Computed values

Calculations on TaMoSe₃Te (P3m1) with PBE+D3(BJ) yield an electronic density of states near the Fermi level (within about 0.2 eV) of 0.637 states/eV per atom.
Calculations on FePtNi6 (P4/mmm) with optB88-vdW yield an electronic density of states near the Fermi level (within about 0.2 eV) of 1.288 states/eV per atom, a spin polarization ratio near the Fermi energy of -64.18 % and a largest atomic spin magnetic moment of 2.824 Bohr magnetons.
Calculations on TaVN2 (P-6m2) (+2.4% biaxial strain in the (10-10) plane) with DFT (PBEsol) (remark: doubtful) yield an electronic density of states near the Fermi level (within about 0.2 eV) of 0.079 states/eV per atom.
With DFT (PBE), we obtain for Ba₂SnPbO₆ (P4/mmm) (-2% biaxial strain parallel to (100)) (remark: doubtful) an electronic density of states near the Fermi level (within about 0.2 eV) of 0.026 states/eV per atom.
With DFT (PBEsol), we obtain for LiPtAgGa (F4̄3m) an electronic density of states near the Fermi level (within about 0.2 eV) of 0.322 states/eV per atom and a mean Fermi velocity ⟨vF⟩ of 10.04 10⁵ m/s.
With DFT (PBEsol), we obtain for LaPd2In (P63/mmc) (remark: doubtful: the average over energy may be far from the value at the Fermi level itself, and can even change the other way) an electronic density of states near the Fermi level (within about 0.2 eV) of 0.526 states/eV per atom.
Calculations on SnIn₂Te₄ (I4̄m2) with LAK yield an electronic density of states near the Fermi level (within about 0.2 eV) of 0.340 states/eV per atom.
With DFT (r2SCAN), we obtain for Cu₃Ni (I4/mmm) (uniaxial ε_[100] = +2%, ε⊥ = 0) (remark: doubtful: the average over energy may be far from the value at the Fermi level itself, and can even change the other way) an electronic density of states near the Fermi level (within about 0.2 eV) of 0.434 states/eV per atom.
With DFT (PBE), we obtain for W4Mo (R-3m) (-1% biaxial strain in the (0001) plane) an electronic density of states near the Fermi level (within about 0.2 eV) of 0.456 states/eV per atom.
With RPBE, we obtain for epsilon-Cu₃Sn (Pmmn) (-0.75% biaxial strain parallel to (001)) an electronic density of states near the Fermi level (within about 0.2 eV) of 0.255 states/eV per atom.
Calculations on MoCrNi₂ (P4/mmm) (-1.2% biaxial strain parallel to (001)) with DFT (PBE) (remark: doubtful: the k-mesh, or the interpolation on it, may be too coarse) yield an electronic density of states near the Fermi level (within about 0.2 eV) of 1.169 states/eV per atom.
Calculations on Au₂CoIn (P3m1) with MS2 yield an electronic density of states near the Fermi level (within about 0.2 eV) of 0.414 states/eV per atom, a mean Fermi velocity ⟨vF⟩ of 4.963 10⁵ m/s, a spin polarization ratio near the Fermi energy of -38.20 % and a largest atomic spin magnetic moment of 1.782 Bohr magnetons.